First-principles data

compound & case & theory & remark & quadrupole coupling C_Q of ⁷¹Ga [MHz] \\
\hline
amorphous InGaZnO$_{4}$ cooled from the melt at 270 K/ps & Ga atom (bonded to 4 O; 3.30 Å from the defect) at an O vacancy holding two H (charge +2; as one H on metal and a hydroxyl; the missing O was bonded to 1 In, 1 Ga and 2 Zn; nearest metals Ga at 1.8 Å, In at 2.1 Å, Zn at 2.4 Å, Zn at 2.5 Å and In at 3.5 Å) & HSE06 on r2SCAN geometries & such values missed their lab check; a learned potential made the glass; the sign means little, as η is near 1 & -7.1 \\